{"formula": "oxygen vacancy near the a-Al2O3/a-InGaZnO4 interface", "case": "1.6 Å into the amorphous InGaZnO4 from interface 2, total charge +2, reaction: H in the O vacancy + H on a nearby anion → the vacancy + H2", "xc": "HISS + transition-state theory with a kT/h prefactor", "remark": "one path at one site in one model; the products have a lower arrangement; not checked against measurements", "log10 of the reverse-reaction rate per second with zero-point vibrational energy correction, 125 °C": 9.5, "log10 of the reverse-reaction rate per second with zero-point vibrational energy correction, 400 °C": 11.1}
{"formula": "Ru", "sg": "P63/mmc", "case": "free-standing 0.23 nm thick (10-10) film, 2 atomic layers, both faces Ru-terminated and cut 0.78 Å above the next layer", "xc": "r²SCAN", "remark": "the relaxation wasn't fully converged; magnetic here, unlike the bulk, perhaps spuriously", "electronic density of states at the Fermi energy, N(EF) [states/(eV atom)]": 1.10}